Calculated properties

HSE12s predicts that Pd₆Cu₂Zn in Fmmm has a computed energy gap of 0.00 eV.